At the r²SCAN level, an O atom (bonded to 2 Ga and 1 Zn; 3.28 Å from the defect) at an O vacancy holding one H (charge -1; as H on metal; the missing O was bonded to 1 Ga and 2 Zn; nearest metals Ga at 1.8 Å, Zn at 2.1 Å, In at 2.5 Å, Zn at 3.0 Å and Zn at 3.4 Å) in amorphous InGaZnO4 (remark: such values missed their lab check; a learned potential made the glass; metals trap two of the electrons, and in HSE06 such forms are almost never as stable as charge +1; includes a lasting rearrangement of the glass) shows a ¹⁷O quadrupolar coupling constant C_Q of 4.75 MHz and an EFG asymmetry parameter η of 0.67.